DFT results

Crystal & Case & Theory & Remark & Segregation energy from a substitutional site in bulk Mo (negative if bound) [eV] \\
\hline
Cl at the Σ7 (321)[-111] symmetric tilt grain boundary in bcc Mo & substituting on the most compressed Mo site, one solute atom per 0.93 nm² & r²SCAN & this method missed its lab check & -1.95 \\